Simulation summary

At the DFT-r2SCAN level, Ni6SbTe2 in I4mm shows an ε″ (interband, 0.5 eV) of 83, an ε″ (interband, 0.75 eV) of 62, an ε″ (interband, 1 eV) of 34, an ε″ (interband, 1.25 eV) of 30, an ε″ (interband, 1.5 eV) of 21 and an ε″ (interband, 2 eV) of 12.